CuAl$_2$O$_4$ in I4$_1$/amd, tetragonal by PBEsol -> N(E) within ~0.4 eV of E$_F$ 0.485 states/eV per atom, spin polarization around the Fermi energy -70.14 %, maximum local spin moment 0.632 Bohr magnetons
YRh4Ga2Al in R-3m, neutral Y vacancy, 32-atom cell by HSEsol -> N(E) within ~0.4 eV of E$_F$ 0.172 states/eV per atom
Y$_2$MnGa$_3$ in P6$_3$/mmc, hexagonal by HSE06 -> N(E) within ~0.4 eV of E$_F$ 0.439 states/eV per atom, spin polarization around the Fermi energy 16.56 %, maximum local spin moment 4.205 Bohr magnetons
Pd$_2$Au$_{12}$AlIn in Cmmm, orthorhombic by HSE06 -> N(E) within ~0.4 eV of E$_F$ 0.265 states/eV per atom, ΔH$_{mix}$ relative to PdAu$_6$In (I4/mmm) and PdAu$_6$Al (I4/mmm) 5.905 meV/atom
WZnAl$_2$ in I4/mmm, tetragonal, aluminum-site germanium, 1-in-18 replacement by HSE06 -> N(E) within ~0.4 eV of E$_F$ 0.079 states/eV per atom
Ca$_4$AuGa$_3$ in Pmm2, orthorhombic, gold-site indium, 1-in-4 replacement by PBEsol -> N(E) within ~0.4 eV of E$_F$ 0.628 states/eV per atom
Sc$_2$PAs in P4/mmm, tetragonal, arsenic-site selenium, 1-in-8 replacement by r2SCAN+rVV10 -> N(E) within ~0.4 eV of E$_F$ 0.137 states/eV per atom
La2Pd4Ge3As in P4mm, neutral Ge vacancy (site 3 of 3), 30-atom cell by PBEsol -> N(E) within ~0.4 eV of E$_F$ 0.611 states/eV per atom